Computed values

compound & symmetry & system & method & remark & result \\
\hline
Ge DB (Ge_2Si back-bonded) near SiO$_{2}$/relaxed Si$_{0.25}$Ge$_{0.75}$(001) & - & 0.5 Å into the Si0.25Ge0.75 from interface 2, total charge 0, reaction: Ge• + H2O → Ge-OH + H & HISS & one path at one site in one model; the released atom ends up bonded, not free; an end point may not be fully relaxed; not checked against measurements & formation energy of the initial state from the neutral dangling bond and gas-phase H$_{2}$O -0.11 eV \\
α-cristobalite SiO2(101) with 4.9 single silanols per nm² & - & reaction O-Ru(C5H5)* + O3 → O-Ru(C5H5O3)* (oxidant's insertion; following O-H* + RuCp2 → O-Ru(C5H5)* + CpH; the grafted Ru is bonded to one O and one OH of the surface), 1.63 nm² cell & RPBE//r²SCAN+rVV10 & not checked against measurements; the surface has already gained unpaired spins & reactant adsorption energy (negative if bound) -0.44 eV \\
wurtzite GaN & P63mc & In on Ga's site next to Zn on Ga's site, net spin 1 μB at charge 0 and 0 μB at charge -1 & r2SCAN meta-GGA & this method missed its lab check & acceptor ionization energy (0/1-) 0.21 eV; (0/1-) charge transition level below the CBM 2.15 eV \\
the aqueous conversion of [La(C6H5O7)(OH)(H2O)5]⁻ (square antiprismatic, singlet, ligand bound by 2 carboxyl O, protonated at alcohol O) to [La(C6H5O7)(OH)(H2O)4]⁻ (dodecahedral, singlet, ligand bound by 1 alcohol OH and 2 carboxyl O, protonated at coordinated alcohol O) & - & balanced by liquid water; ligand, in any protonation state: citrate & ωB97M-V/SMD//B3LYP-D4 with no outer waters & not checked against measurements & standard ΔG at 25 °C -6.8 kJ/mol \\